{"compound": "MgAlScCd", "space_group": "I4/mmm", "method": "DFT-PBEsol", "calculated band gap Eg [eV]": 0.00}
{"compound": "Mn3Fe4 (110) surface", "space_group": "C2/m, monoclinic", "system": "t_film = 7.6 Å", "method": "HISS", "calculated band gap Eg [eV]": 0.00}